Calculated properties

K$_2$Mg$_2$SbP (space group P2$_1$/m), 2 + 2 superlattice | DFT (r2SCAN) | density ρ 2.716 g/cc | mean nearest-neighbour distance 2.948 Å | a-axis length 7.980 Å | unit-cell parameter b 4.628 Å | unit-cell parameter c 9.255 Å | β (conventional cell) 90.31 deg
TaZrVN3 (space group P-6) | DFT (r2SCAN) | density ρ 9.148 g/cc | mean nearest-neighbour distance 2.111 Å | a-axis length 5.170 Å | unit-cell parameter c 2.863 Å | avg. NN distance at the Zr site (3 neighbors) 2.121 Å
MgCd5HfO8 (space group Immm) | DFT (r2SCAN) | density ρ 7.440 g/cc | mean nearest-neighbour distance 2.201 Å | a-axis length 6.473 Å | unit-cell parameter b 6.626 Å | unit-cell parameter c 9.293 Å | avg. distance from Mg to its 6 NNs 2.228 Å
L10 ZnPt (space group P4/mmm) | DFT (r2SCAN) (remark: doubtful: two programs disagree under PBEsol) | density ρ 15.29 g/cc